compound	space group	system	theory	remark	surface energy γ [J m-2]
Nb2CrFe3 (10-10) surface	P6_3/mmc	12.5-Å-thick slab	BEEF-vdW	doubtful: it includes the strain energy of another functional's geometry	2.90
Y3CuO6 (110) surface	P-1	5.8-Å-thick slab	SevenNet-l3i5 (machine-learned potential)	-	0.82
BeZn4S3Te2	R3m	(11-20) surface, 3.9 Å film	PBEsol	-	0.20
Mg6AuGa (100) surface	I4/mmm	4.9-Å-thick slab	PET-MAD-S 1.6 (machine-learned potential)	-	0.69
Ga3AlP2Sb2 (11-20) surface	P3m1	6.1-Å-thick slab	r2SCAN	-	0.55
Sr2PdIn2Sn4 (101) surface	I4/mmm	22.7-Å-thick slab	PBEsol	-	0.59
Mo3Cr4	I4/mmm	(110) surface, 8.4 Å film	HSE06	doubtful: it includes the strain energy of another functional's geometry	3.32
La3GaO (110) surface	P4/mmm	8.0-Å-thick slab	PBEsol	-	0.75
Cd2SnS2Se (11-20) surface	P3m1	5.9-Å-thick slab	r2SCAN	-	0.59
Ti4NiZn	P4/mmm	(110) surface, 4.2 Å film	HSE06	doubtful: it includes the strain energy of another functional's geometry	1.99
PbFCl-type BaFI (100) surface	-	11.5-Å-thick slab	PBEsol	-	0.37
HfZrSn2S8 (100) surface	I-4m2	12.5-Å-thick slab	HSE06	-	0.27
OsSbTe (001) surface	P2_1/c	9.2-Å-thick slab	r2SCAN	-	1.11
CsRbAuCl (11-20) surface	R3m	7.2-Å-thick slab	HSE06	-	0.18
CuMnBiSe3 (010) surface	P2_1/m	7.8-Å-thick slab	MACE-MPA-0 (machine-learned potential)	not the ground state	0.13
TiNbMo4Ru2 (11-20) surface	R-3m	4.4-Å-thick slab	PBEsol	-	2.56
FePd5Cu6 (001) surface	Immm	5.7-Å-thick slab	r2SCAN	doubtful: it includes the strain energy of another functional's geometry	1.59
Y2MnGa3	P63/mmc	(10-10) surface, 9.5 Å film	MACE-MPA-0 (machine-learned potential)	-	1.09
Mn3Pt2Ni5 (110) surface	Pmmm	4.2-Å-thick slab	HSE03	doubtful: it includes the strain energy of another functional's geometry	1.55
V2GaC	P63/mmc	(10-10) surface, 5.0 Å film	r2SCAN	-	2.81
Zr6In2N (111) surface	Fm-3m	20.6-Å-thick slab	PBEsol	-	1.72
MgBe2Se3 (010) surface	Cc	5.8-Å-thick slab	PBEsol	-	0.56
Fe2Ir3Zn (101) surface	P4/mmm	10.4-Å-thick slab	LDA	doubtful: it includes the strain energy of another functional's geometry	3.29
BiTeS (010) surface	C2/m	4.3-Å-thick slab	PBEsol+D3	doubtful: it includes the strain energy of another functional's geometry	0.51
CdHg3S2Te2 (11-20) surface	R3m	4.4-Å-thick slab	r2SCAN	-	0.13
Au6GeBi2	P-3m1	(0001) surface, 5.8 Å film	SCAN+rVV10	doubtful: it includes the strain energy of another functional's geometry	0.77
Ba2NiZn	R3m	(11-20) surface, 4.3 Å film	r2SCAN	-	0.43
Ru3Pt2Ag (010) surface	Cm	4.1-Å-thick slab	HSE06	doubtful: it includes the strain energy of another functional's geometry	2.17
LaAuZn2	Cmcm	(001) surface, 6.8 Å film	BEEF-vdW	doubtful: it includes the strain energy of another functional's geometry	0.93
Fe3Co2Ni3 (110) surface	P4mm	5.2-Å-thick slab	EAM (force field)	-	1.80
GeSiCSn (100) surface	Pmm2	9.0-Å-thick slab	r2SCAN+SOC	doubtful: it includes the strain energy of another functional's geometry	0.93
Cu7GaSi2 (100) surface	I4/mmm	4.0-Å-thick slab	LDA	doubtful: it includes the strain energy of another functional's geometry	1.22